Computed values

PET-OMat-S (machine-learned potential) run on ZrIrAs [No. 129] finished: second-order elastic constant C44 = 36.23 GPa, isotropic Poisson ratio (VRH) = 0.391
MACE-MPA-0 (machine-learned potential) run on Yb4P2O [No. 139] finished: second-order elastic constant C44 = 36.25 GPa, isotropic Poisson ratio (VRH) = 0.252, longitudinal wave speed c_L in a polycrystal = 4.188 km/s, polycrystalline transverse sound velocity = 2.412 km/s, Debye temperature Θ_D from the average sound velocity = 288.9 K
PET-OMAD-S (machine-learned potential) run on Ta8Ru [No. 139] finished: second-order elastic constant C44 = 55.47 GPa, isotropic Poisson ratio (VRH) = 0.370, longitudinal wave speed c_L in a polycrystal = 4.008 km/s, polycrystalline transverse sound velocity = 1.821 km/s, Debye temperature Θ_D from the average sound velocity = 237.2 K
PET-MAD-S 1.6 (machine-learned potential) run on V2Ir3Zn [No. 123] finished: second-order elastic constant C44 = 106.2 GPa, isotropic Poisson ratio (VRH) = 0.331, longitudinal wave speed c_L in a polycrystal = 4.750 km/s, polycrystalline transverse sound velocity = 2.390 km/s, Debye temperature Θ_D from the average sound velocity = 333.4 K
PET-MAD-S 1.6+D3(BJ) (machine-learned potential) run on K2CaH4 [No. 139] finished: second-order elastic constant C44 = 14.73 GPa, isotropic Poisson ratio (VRH) = 0.175, longitudinal wave speed c_L in a polycrystal = 5.321 km/s, polycrystalline transverse sound velocity = 3.341 km/s, Debye temperature Θ_D from the average sound velocity = 409.4 K
PET-OMAD-S (machine-learned potential) run on ordered Cd0.5Zn0.5S0.25Te0.75 [No. 160] finished: second-order elastic constant C44 = 16.31 GPa, isotropic Poisson ratio (VRH) = 0.335, longitudinal wave speed c_L in a polycrystal = 3.506 km/s, polycrystalline transverse sound velocity = 1.746 km/s, Debye temperature Θ_D from the average sound velocity = 190.4 K
GFN1-xTB (tight binding) run on ordered Si0.5Sn0.5 [No. 186] finished: second-order elastic constant C44 = 19.70 GPa, isotropic Poisson ratio (VRH) = 0.340, empirically estimated Vickers hardness = 3.461 GPa, longitudinal wave speed c_L in a polycrystal = 4.613 km/s, polycrystalline transverse sound velocity = 2.273 km/s, Debye temperature Θ_D from the average sound velocity = 251.8 K
MACE-MPA-0 (machine-learned potential) run on NaAlAsH [P63mc] finished: second-order elastic constant C44 = 15.66 GPa, isotropic Poisson ratio (VRH) = 0.266, longitudinal wave speed c_L in a polycrystal = 4.856 km/s, polycrystalline transverse sound velocity = 2.740 km/s, Debye temperature Θ_D from the average sound velocity = 340.4 K
MACE-MPA-0 (machine-learned potential) run on Au4Pd4Ge [No. 139] finished: second-order elastic constant C44 = 35.17 GPa, isotropic Poisson ratio (VRH) = 0.402, longitudinal wave speed c_L in a polycrystal = 3.407 km/s, polycrystalline transverse sound velocity = 1.377 km/s, Debye temperature Θ_D from the average sound velocity = 181.7 K
MACE-MPA-0 (machine-learned potential) run on Sc4NiPt2Pd [No. 166] finished: second-order elastic constant C44 = 37.30 GPa, isotropic Poisson ratio (VRH) = 0.347, longitudinal wave speed c_L in a polycrystal = 4.458 km/s, polycrystalline transverse sound velocity = 2.156 km/s, Debye temperature Θ_D from the average sound velocity = 278.1 K
PET-OMat-S (machine-learned potential) run on YFe3Ni2 [No. 191] finished: second-order elastic constant C44 = 51.65 GPa, isotropic Poisson ratio (VRH) = 0.264, longitudinal wave speed c_L in a polycrystal = 4.866 km/s, polycrystalline transverse sound velocity = 2.754 km/s, Debye temperature Θ_D from the average sound velocity = 376.2 K
MACE-MPA-0 (machine-learned potential) run on Sc2CuO4 [I4/mmm] finished: second-order elastic constant C44 = 2.31 GPa, isotropic Poisson ratio (VRH) = 0.367
PET-OMat-S (machine-learned potential) run on Fe5Ge [P4/mmm] finished: second-order elastic constant C44 = 80.57 GPa, isotropic Poisson ratio (VRH) = 0.304, longitudinal wave speed c_L in a polycrystal = 5.099 km/s, polycrystalline transverse sound velocity = 2.707 km/s, Debye temperature Θ_D from the average sound velocity = 395.1 K
EAM (force field) run on WTa3Co7Cu [P3m1] finished: second-order elastic constant C44 = 53.02 GPa, isotropic Poisson ratio (VRH) = 0.349, longitudinal wave speed c_L in a polycrystal = 4.702 km/s, polycrystalline transverse sound velocity = 2.264 km/s, Debye temperature Θ_D from the average sound velocity = 322.2 K
PET-MAD-S 1.6 (machine-learned potential) run on LiIn3As2S2 [No. 115] finished: second-order elastic constant C44 = 30.96 GPa, isotropic Poisson ratio (VRH) = 0.288, longitudinal wave speed c_L in a polycrystal = 4.094 km/s, polycrystalline transverse sound velocity = 2.234 km/s, Debye temperature Θ_D from the average sound velocity = 252.1 K
PET-OMAD-S (machine-learned potential) run on KLi2LaBi2 [No. 164] finished: second-order elastic constant C44 = 12.19 GPa, isotropic Poisson ratio (VRH) = 0.176, longitudinal wave speed c_L in a polycrystal = 2.664 km/s, polycrystalline transverse sound velocity = 1.671 km/s, Debye temperature Θ_D from the average sound velocity = 175.9 K
MACE-MPA-0 (machine-learned potential) run on BaAu5Zn [No. 119] finished: second-order elastic constant C44 = 19.33 GPa, isotropic Poisson ratio (VRH) = 0.417
EAM (force field) run on TaWCo4 [No. 164] finished: second-order elastic constant C44 = 55.48 GPa, isotropic Poisson ratio (VRH) = 0.350, longitudinal wave speed c_L in a polycrystal = 4.822 km/s, polycrystalline transverse sound velocity = 2.317 km/s, Debye temperature Θ_D from the average sound velocity = 330.5 K
PET-OMat-S+D3(BJ) (machine-learned potential) run on ordered ZrSnS2.5Se1.5 [No. 156] finished: second-order elastic constant C44 = 8.12 GPa, isotropic Poisson ratio (VRH) = 0.277
r²SCAN run on HfTaAl [No. 194], fixed HfZrAl cell finished: second-order elastic constant C44 = 52.01 GPa, isotropic Poisson ratio (VRH) = 0.251, longitudinal wave speed c_L in a polycrystal = 4.116 km/s, polycrystalline transverse sound velocity = 2.372 km/s, Debye temperature Θ_D from the average sound velocity = 288.1 K
PET-OMAD-S (machine-learned potential) run on SrAg6Si2 [No. 123] finished: second-order elastic constant C44 = 50.28 GPa, isotropic Poisson ratio (VRH) = 0.344, longitudinal wave speed c_L in a polycrystal = 4.028 km/s, polycrystalline transverse sound velocity = 1.964 km/s, Debye temperature Θ_D from the average sound velocity = 249.4 K
Stillinger-Weber (force field) run on Cd5Zn2Se3Te4 [No. 160] finished: second-order elastic constant C44 = 21.98 GPa, isotropic Poisson ratio (VRH) = 0.292, longitudinal wave speed c_L in a polycrystal = 3.765 km/s, polycrystalline transverse sound velocity = 2.040 km/s, Debye temperature Θ_D from the average sound velocity = 219.1 K
PBEsol run on ordered Hg0.5Zn0.5S0.5Se0.5 [No. 160] finished: second-order elastic constant C44 = 18.73 GPa, isotropic Poisson ratio (VRH) = 0.349, longitudinal wave speed c_L in a polycrystal = 3.627 km/s, polycrystalline transverse sound velocity = 1.746 km/s, Debye temperature Θ_D from the average sound velocity = 203.2 K
PET-OMat-S+D3(BJ) (machine-learned potential) run on BiInCl6 [R-3] finished: second-order elastic constant C44 = 21.36 GPa, isotropic Poisson ratio (VRH) = 0.270, longitudinal wave speed c_L in a polycrystal = 3.385 km/s, polycrystalline transverse sound velocity = 1.900 km/s, Debye temperature Θ_D from the average sound velocity = 211.2 K